Computed values

DFT (PBEsol) gives Fr2AsOClF4 (No. 107) a G_Hill of 5.37 GPa, an E_Hill of 14.10 GPa, a single-crystal elastic constant C11 of 32.35 GPa, a single-crystal elastic constant C12 of 9.68 GPa, a single-crystal elastic constant C13 of 7.27 GPa and a single-crystal elastic constant C33 of 12.35 GPa.
PET-OMat-S (machine-learned potential) gives Sc2SbSe (No. 166) a G_Hill of 37.28 GPa, an E_Hill of 95.57 GPa, a single-crystal elastic constant C11 of 117.3 GPa, a single-crystal elastic constant C12 of 41.01 GPa, a single-crystal elastic constant C13 of 58.57 GPa and a single-crystal elastic constant C33 of 106.5 GPa.